Formula & Space group & System & Functional & Remark & net magnetization [Bohr magnetons per atom] \\
\hline
V$_{3}$Mn$_{3}$SnPb & P$\bar{6}$m2, no. 187 & 1/1 superlattice & r²SCAN & doubtful & 0.49 \\